an interfacial As dangling bond backed by three Ga, with Cl added, in HfO2/GaAs(110) (1.1 Å into the GaAs from interface 2, the lower (110) face of GaAs against HfO2) was studied in r²SCAN (remark: one site in one model; the site was built around H, so may be tight; a lower structure may be missing; the passivant also bonds to other atoms; a nearby site is lower; a lower state of another sort isn't counted; not checked against measurements), where its binding energy with respect to atomic Cl (positive = exothermic binding), q = 0 → 0 equals 2.51 eV.
Within HSE06, V_O + Cl near the interface of m-HfO2(001) on amorphous SiO2 (0.7 Å into the monoclinic HfO2 from interface 1) (remark: one site in one model; the defect moves or rebonds away from this site; not checked against measurements) is found to have a binding energy with respect to atomic Cl (positive = exothermic binding), q = +1 → +1 of 2.89 eV, a binding energy (positive if bound) relative to a free Cl atom (Fermi level at the VBM of monoclinic HfO2) of -1.02 eV and a binding energy (positive if bound) relative to a free Cl atom (Fermi level at mid-gap of monoclinic HfO2) of 1.82 eV.